compound; system; theory; remark; result
β-Si₃N₄(0001) terminated with 6.0 NH₂ and 6.0 NH groups per nm²; reaction N-H* + GeF4 → N-GeF3* + HF (first ligand exchange), simulation cell of area 1.50 nm²; r2SCAN+rVV10; -; "E_HOMO (slab, vs. vacuum, after reaction, any gas product removed) -5.03 eV; slab ε_LUMO referenced to the vacuum level (after the step, any evolved gas removed) -1.53 eV; change in outward dipole moment per cell from the pre-reaction to the post-reaction surface (any gaseous product removed) -0.65 e Å"
otherwise chlorine-terminated Si(001)-2×1 surface; reaction P(SiH3)3(g) → P(SiH3)2* + SiH3* (dissociative adsorption) at the two atoms of one dimer (bare Si and bare Si), simulation cell of area 2.36 nm²; r2SCAN+rVV10; its k-points omit Γ, so the gap may be too wide; "vacuum-aligned highest occupied eigenvalue of the initial slab -6.06 eV; energy of the slab's lowest unoccupied state relative to the vacuum level before reaction -4.90 eV"
hydroxylated α-cristobalite SiO₂(101) (single silanols, 4.9 OH/nm²); "reaction O-Y(MeCp)2* + H2O → O-Y(MeCp)(OH)* + MeCpH (co-reactant's ligand exchange; following O-H* + Y(MeCp)3 → O-Y(MeCp)2* + MeCpH; the grafted Y is bonded to one O and one OH of the surface), simulation cell of area 1.63 nm²"; r2SCAN+rVV10; -; "E_HOMO (slab, vs. vacuum, after reaction, any gas product removed) -6.01 eV; slab ε_LUMO referenced to the vacuum level (after the step, any evolved gas removed) -1.85 eV; change in outward dipole moment per cell from the pre-reaction to the post-reaction surface (any gaseous product removed) 0.00 e Å"